Computed values

formula & system & theory & remark & quadrupole coupling C_Q of ⁷¹Ga [MHz] & field-gradient asymmetry η \\
\hline
InGaZnO$_4$ with an amorphous structure & Ga atom (bonded to 5 O at 1.82 to 2.28 Å), quenched structure 2, no defects & r2SCAN & such values missed their lab check; a learned potential made the glass & 23.1 & 0.71 \\